DFT results

transition-state theory on RPBE-D3(0) on r2SCAN+rVV10 geometries run on one F atom on free-standing graphene with a divacancy whose 4 rim atoms each carry one H (remark: not checked against measurements; the highest hop lies on one face, not in the crossing; rough, by a factor of ten or more; no tunnelling) finished: decimal logarithm of the 25 °C crossing rate in s⁻¹ over the through-sheet barrier from the as-landed state = -14.7, decimal logarithm of the 400 °C crossing rate in s⁻¹ over the through-sheet barrier from the as-landed state = 0.9